| Formula | Space group | Case | Functional | Result | measured |
|---|---|---|---|---|---|
| InGaSeTe | P3m1 | sheet, 2 layers | HSE06@PBE | calculated smallest valence-to-conduction band gap at the same k-point 1.007 eV | - |
| rocksalt LiCl | - | (110) surface, 7.2 Å thick layer | HSE06@PBE | calculated band gap 6.4 eV | bulk LiCl (rock salt, Fm-3m): band gap 9.4 eV (mostly low-temperature values) |